Calculated properties

Hf₃GeO₈ (Pmmm) by HSE06 hybrid DFT => volume per atom 11.8 A^3/atom
Sc3Ru2Cd (P4/mmm) by HSE06 hybrid DFT => volume per atom 18.4 A^3/atom
wurtz-stannite GaCd₂AgSe₄ by DFT (PBEsol) => volume per atom 26.2 A^3/atom
NiZrO₃ (nickel zirconium oxide) (R-3) by rigid-ion Morse (force field) => volume per atom 11.7 A^3/atom